First-principles data

Q: What does DFT (PBEsol) give for beryllium peroxide (Pa-3)?
A: The conduction-band effective mass is 1.69 m_0.

Q: What does OFR2 give for Pt₂PdFe₄Mn (Pmmm) (remark: doubtful: it includes the strain energy of another functional's geometry)?
A: The ΔE_f is -0.08 eV per atom.